Calculated properties

A surface Hf atom (bonded to 6 O, and to N of the adsorbate; 3.0 Å below the adsorbate-free surface's top heavy atom) beside the adsorbed product of the step O-Hf(NMe2)3* + H2O → O-Hf(NMe2)2(OH)* + HNMe2 (earlier: Hf(NMe2)4 binds at O-H and loses NMe2 as HNMe2) on amorphous HfO2 with 6.7 OH per nm² (coverage 0.84 per nm²) was studied in r2SCAN on r2SCAN+rVV10 geometries (remark: one small patch, and a learned potential made the glass; the product may have lower forms), where its ground-state QTAIM charge of Hf equals 2.66 e and its Bader charge of Hf with the core hole (hole charge included) equals 2.79 e.